| compound | symmetry | system | method | remark | result |
|---|---|---|---|---|---|
| monoclinic C5FeO5 | C2/c | +2% biaxial strain in the (001) plane | HSE06+D3 | - | longest distance from Fe to its first shell of neighbours 1.800 Å; strain normal to the (001) plane -2.034 % |
| orthorhombic NiFe13 | Amm2 | -1.5% biaxial strain in the (100) plane | PBEsol | doubtful | longest distance from Fe to its first shell of neighbours 2.446 Å; strain normal to the (100) plane 0.631 % |
| orthorhombic Co2FeTi2 | Immm | -1% uniaxial strain along [001] | PBEsol | - | longest distance from Fe to its first shell of neighbours 2.306 Å; mean transverse strain 0.291 % |
| FeTi2Si2 | C2/m | -3% biaxial strain in the (001) plane | r2SCAN | - | longest distance from Fe to its first shell of neighbours 2.306 Å; strain normal to the (001) plane 1.738 % |
| orthorhombic FeWB2 | Pnma | +2% uniaxial strain along [001] | r2SCAN | - | longest distance from Fe to its first shell of neighbours 2.086 Å; mean transverse strain -0.528 % |
| monoclinic Ni8Co4Fe | C2/m | at 2 GPa | PBEsol | - | longest distance from Fe to its first shell of neighbours 2.454 Å; change in volume -0.837 % |
| orthorhombic ordered Fe2Si1.5Ge1.5 | C222 | +0.75% uniaxial strain along [001] | r2SCAN | - | longest distance from Fe to its first shell of neighbours 2.925 Å; mean transverse strain -0.171 % |
| orthorhombic NaFeF3 (sodium iron trifluoride) | Cmcm | +2% uniaxial strain along [010] | PBEsol | - | longest distance from Fe to its first shell of neighbours 2.093 Å; mean transverse strain -0.741 % |
| orthorhombic NiCoFe2Mn | Fmm2 | +2% uniaxial strain along [010] | PBEsol | - | longest distance from Fe to its first shell of neighbours 2.413 Å; mean transverse strain -0.700 % |
| orthorhombic Ga2CoFe5 | Pbam | - | PBEsol | - | longest distance from Fe to its first shell of neighbours 2.571 Å |
| orthorhombic Ga3Fe13 | Amm2 | at 5 GPa | r2SCAN | - | longest distance from Fe to its first shell of neighbours 3.110 Å; change in volume -2.847 % |
| orthorhombic GaZn3Ir2Fe4Ru2Ti4 | Fmm2 | at 6 GPa | r2SCAN | - | longest distance from Fe to its first shell of neighbours 2.621 Å; change in volume -3.944 % |
| Fe3Cu5 | P2/m | at 8 GPa | PBEsol | doubtful | longest distance from Fe to its first shell of neighbours 2.554 Å; change in volume -4.195 % |
| orthorhombic SnFeAg2S4 | Fmm2 | -1% biaxial strain in the (001) plane | PBEsol | - | longest distance from Fe to its first shell of neighbours 2.243 Å; strain normal to the (001) plane 1.353 % |
| triclinic C20H16Br4FeS8Se8 | P-1 | - | r²SCAN+D3(BJ) | - | longest distance from Fe to its first shell of neighbours 2.378 Å |
| Fe5Pt4Pd | Pmmm | - | PBEsol | - | longest distance from Fe to its first shell of neighbours 2.705 Å |
| monoclinic Fe9Ge | C2/m | +1.6% uniaxial strain along [001] | PBEsol | - | longest distance from Fe to its first shell of neighbours 2.914 Å; mean transverse strain -0.316 % |
| orthorhombic FeCaSi2 | Cmcm | at 10 GPa | PBEsol | - | longest distance from Fe to its first shell of neighbours 2.294 Å; change in volume -8.703 % |
| triclinic InAlFe3Si3 | P-1 | -2% biaxial strain in the (001) plane | HSE06 | - | longest distance from Fe to its first shell of neighbours 2.861 Å; strain normal to the (001) plane 1.269 % |
| orthorhombic MnCoFe | Pnma | -1% uniaxial strain along [010] | r2SCAN | - | longest distance from Fe to its first shell of neighbours 2.464 Å; mean transverse strain 0.236 % |
| monoclinic H4FeO2Cl2 | C2/m | - | r2SCAN | - | longest distance from Fe to its first shell of neighbours 2.071 Å |
| monoclinic CoFe2Cu3 | Pm | at 4 GPa | PBEsol | - | longest distance from Fe to its first shell of neighbours 2.606 Å; change in volume -2.115 % |
| orthorhombic NiCoFe5Mn | Immm | -3% biaxial strain in the (001) plane | PBEsol | - | longest distance from Fe to its first shell of neighbours 2.413 Å; strain normal to the (001) plane 4.372 % |
| Rh2O3(II)-type diiron trioxide | - | -1.5% biaxial strain in the (100) plane | r2SCAN | - | longest distance from Fe to its first shell of neighbours 2.215 Å; strain normal to the (100) plane 1.743 % |
| monoclinic Ni3Pd3Fe2 | Pm | -1.5% biaxial strain in the (001) plane | PBEsol | - | longest distance from Fe to its first shell of neighbours 2.626 Å; strain normal to the (001) plane 1.149 % |
| orthorhombic InCo6Fe5 | Immm | +1.6% biaxial strain in the (001) plane | PBEsol | - | longest distance from Fe to its first shell of neighbours 2.922 Å; strain normal to the (001) plane -1.211 % |
| MnFeGe | Pmmn | +0.8% biaxial strain in the (001) plane | PBEsol | - | longest distance from Fe to its first shell of neighbours 2.685 Å; strain normal to the (001) plane -0.592 % |
| ferrocene (C10H10Fe) | P2_1/c | at 1 GPa | HSE06+D3 | - | longest distance from Fe to its first shell of neighbours 2.045 Å; change in volume -7.760 % |
| monoclinic Co6FeHf2 | C2/m | +3% biaxial strain in the (010) plane | PBEsol | - | longest distance from Fe to its first shell of neighbours 2.475 Å; strain normal to the (010) plane -2.691 % |
| monoclinic Cu2Pd8Fe | C2/m | +2% biaxial strain in the (001) plane | PBEsol | - | longest distance from Fe to its first shell of neighbours 2.769 Å; strain normal to the (001) plane -1.889 % |
| C14H8Fe2N6O4S4 | P-1 | at 8 GPa | HSE06+D3 | - | longest distance from Fe to its first shell of neighbours 1.747 Å; change in volume -25.51 % |
| Fe2Pd3Pt2Ni | Amm2 | - | PBEsol | - | longest distance from Fe to its first shell of neighbours 2.827 Å |